Computed values

In3GaO6 in Ia-3, Sm on In's site, in the growth that favours it most | r2SCAN with HSE06 band edges | formation energy in the 0 charge state with the Fermi level at the valence band maximum: 1.33 eV
monoclinic hafnium dioxide in P2_1/c, #14, pair made of a Ca atom occupying a Hf lattice site and an Y atom occupying a Hf lattice site | HSE06 hybrid DFT (remark: the host may rearrange around Ca_Hf–Y_Hf(-1)) | charge-state transition level (-/3-) referenced to the VBM: 1.65 eV | charge-state transition level (-/3-) under the CBM: 4.03 eV
Ba2RhO4 in I4/mmm, (110) surface, ending in half a plane of O over Ba2RhO2 | r2SCAN meta-GGA | outward displacement of the outermost O atoms relative to the slab centre: -0.17 Å
dicalcium hexaborate in P2_1/c, #14, native O interstitial, defect formation energy minimized over growth conditions | r2SCAN with HSE06 band edges (remark: further charges may be stable) | formation energy in the 0 charge state with the Fermi level at the valence band maximum: 2.67 eV | formation energy in the -1 charge state with the Fermi level at the valence band maximum: 5.15 eV | formation energy in the -2 charge state with the Fermi level at the valence band maximum: 8.74 eV
Ca2BiVO6 in Cmc2_1, #36, Bi-on-Ca antisite defect | r2SCAN with HSE06 band edges | N_unpaired (q = +1): 0.00 | N_unpaired (q = 0): 1 | N_unpaired (q = -1): 0.00
Mg2NF in I4_1/amd, #141, F vacancy | r2SCAN with HSE06 band edges | spectral width of the emission at T = 300 K (h⁺ capture, initial q = 0): 0.57 eV
cubic barium tin oxide in Pm-3m, #221, N atom occupying an O lattice site | HSE06 hybrid DFT | zero-phonon line for hole capture in charge state -1: 2.22 eV | E_rel (h⁺ capture at q = -1): 0.91 eV | ⟨ħω⟩ (h⁺ capture, initial q = -1): 47 meV | Huang–Rhys factor (lower bound) for hole capture in the -1 charge state: 19.5 | classical activation barrier to radiationless hole capture at a centre of charge -1: 0.47 eV | emission peak energy for radiative hole capture in charge state -1: 1.31 eV
C14H12Ag2N8S2 in Aea2, #41, C vacancy | HSE06 hybrid DFT | charge-state transition level (+/0) referenced to the VBM: 0.36 eV | charge-state transition level (+/0) under the CBM: 2.19 eV
TiC0.5N0.5 in Fm-3m, #225, statistically disordered mixed crystal | r2SCAN meta-GGA | mean nearest-neighbour Ti–C distance: 2.13 Å | mean nearest-neighbour Ti–N distance: 2.15 Å
cubic diamond (carbon), pair made of a S substitutional and an interstitial H atom | HSE06 hybrid DFT | charge-state transition level (+/0) referenced to the VBM: 4.03 eV | charge-state transition level (+/0) under the CBM: 1.27 eV | charge-state transition level (0/-) referenced to the VBM: 5.24 eV | charge-state transition level (0/-) under the CBM: 0.06 eV
CaGa2As2 in P6_3/mmc, #194, O atom occupying an As lattice site, defect formation energy minimized over growth conditions | r2SCAN with HSE06 band edges (remark: further charges may be stable) | formation energy in the -3 charge state with the Fermi level at the valence band maximum: 2.09 eV
SrSiN2 in P2_1/c, #14, C atom occupying a N lattice site, Wyck. 4e, frac. coords [0.28, 0.73, 0.12] | HSE06 hybrid DFT | charge-state transition level (+/0) referenced to the VBM: 0.41 eV | charge-state transition level (+/0) under the CBM: 3.66 eV | charge-state transition level (0/-) referenced to the VBM: 1.41 eV | charge-state transition level (0/-) under the CBM: 2.66 eV
AuTiF6 in P-1, #2 | HSE06 hybrid DFT | calculated single-layer band gap: 3.03 eV
sinoite (disilicon dinitride oxide), Ru atom occupying a Si lattice site | HSE06 hybrid DFT | spectral width of the emission at T = 300 K (h⁺ capture, initial q = -1): 0.75 eV
PdCrO2 in R-3m | r2SCAN meta-GGA | nearest-neighbour Cr–O distance: 1.97 Å | nearest-neighbour Pd–O distance: 2.01 Å
α-Al2O3 in R-3c, C on O's site next to C on O's site | PBE0 (remark: C_O–C_O(+8) may not be converged; the host may rearrange around C_O–C_O(+8); C_O(+4) may not be converged; a level of C_O–C_O may be missing) | binding energy of the complex ((C_{O}–C_{O})[8+] formed from C_{O}[4+] + C_{O}[4+], positive = bound): -2.11 eV
(11-1) C12H16CaK2N12O16 surface in C2/m, #12, outermost layer H, subsurface O, from the bulk band edges | r2SCAN+rVV10 | valence band maximum below the vacuum level: 6.82 eV
T′-phase lanthanum copper oxide, O diffusion via vacancies, ion charge: -2, path: the easiest | HSE06 on a learned potential's paths | migration energy barrier: 0.78 eV
(10-12) 4H-BaSrMn2O6 surface, outermost layer half a layer of O, subsurface Mn, from the bulk band edges | HSE06 hybrid DFT | valence band maximum below the vacuum level: 6.94 eV
Ga8SbAs7 in F-43m, #216, neutral Sb vacancy, Sb-rich | r2SCAN meta-GGA | defect formation energy (no ionic relaxation): 3.32 eV
germanium, pair made of an Al substitutional and an interstitial Li atom | HSE06 hybrid DFT (remark: shallow levels aren't counted) | lowest-energy charge state throughout the bandgap: 0 e
ScTiSbO6 in P-31c, #163, Al atom occupying a Ti lattice site | r2SCAN with HSE06 band edges (remark: further charges may be stable) | PL band width W(300 K) for electron capture by the 0 state: 0.71 eV
PdBrCl in P2_1/c, #14 | r2SCAN+rVV10 | formation energy: -0.54 eV atom⁻¹
(110) Y3AlO6 surface in Cmc2_1, #36, outermost layer O, subsurface Y, O and Al | r2SCAN meta-GGA | lowest empty surface level below the bottom of the conduction band: 0.99 eV | isotropic part of the surface stress tensor (positive for tension): 0.2 N/m